DFT results

Task: estimate the r2SCAN+rVV10 result for Y2GeTe4 (No. 227).
Answer: net magnetic moment 0.00 μB per atom

Q: What does r2SCAN meta-GGA give for LiNb2O4 (No. 58) (remark: the magnetic order is undecided)?
A: The net magnetic moment is 0.03 μB per atom.